Task: estimate the rev-vdW-DF2 result for an ordered monolayer of the carboxylic acid C13H26O2 (R-COOH → RCOO* + H*, R = dodecyl, H* on a surface anion) on clean rutile GeO₂(110) (remark: not checked against measurements; sensitive to the slab's thickness; a small difference, which magnifies errors).
Answer: incremental reaction energy per added molecule (2.80 → 3.74 nm⁻², negative if exothermic) -3.0 eV